Calculated properties

| compound | case | theory | remark | isotropic hyperfine parameter a for ²⁷Al [MHz] | ²⁷Al anisotropic hyperfine constant b (A∥ = a + 2b) [MHz] |
|---|---|---|---|---|---|
| 2H-AlN | Sr$_\text{Al}$ defect, charge +2, spin 3/2, about Cs symmetry, nucleus: Al with 4 N at 1.87 to 1.92 Å, 1.92 Å from the atom with the most spin | r²SCAN on HSE06 geometries | the ground state is unsure; the isotropic part lacks core polarization | -8.29 | 0.23 |
| alpha-Al$_2$O$_3$ | H$_\text{i}$–Zn$_\text{Al}$ complex, charge -1, spin 1/2, about C3 symmetry, nucleus: Al with 6 O at 1.85 to 1.98 Å, 3.68 Å from the atom with the most spin, mean of 3 alike | DD-PBE0 on HSE06 geometries | this charge is never the stable one; the isotropic part lacks core polarization | 4.88 | 0.65 |